clinocervantite (SbO2) was studied in DFT-PBEsol, where its shortest interatomic distance involving Sb equals 1.992 angstrom.
Within PBE+D3(BJ), Sb2Te3 (C2/c) is found to have a shortest interatomic distance involving Sb of 2.948 angstrom.